PBEsol run on Mg2Rh [I4/mcm] finished: density of states N(E) averaged over approximately E_F ± 0.4 eV = 0.455 states/eV per atom
PBEsol run on Y8C3Se4O [R-3m], neutral Se interstitial, 32-atom cell finished: density of states N(E) averaged over approximately E_F ± 0.4 eV = 0.177 states/eV per atom
PBEsol run on rock-salt yttrium monosulfide [Fm-3m, cubic], tellurium on the sulfur site (TeS), substitution level 1/16 finished: density of states N(E) averaged over approximately E_F ± 0.4 eV = 0.454 states/eV per atom
r2SCAN+SOC run on Zr3Ti3Au2 [Pmm2, orthorhombic], neutral antisite zirconium on the gold sublattice (ZrAu) (site 1 of 2), 32-atom supercell finished: density of states N(E) averaged over approximately E_F ± 0.4 eV = 1.091 states/eV per atom